Computed values

With HSE06 hybrid DFT, we obtain for La2CuRhO6 (space group P21/c) a sizes of the largest moments within atomic spheres (Cu) of 0.96 μB, a sizes of the largest moments within atomic spheres (Rh) of 0.20 μB and a sizes of the largest moments within atomic spheres (O) of 0.15 μB.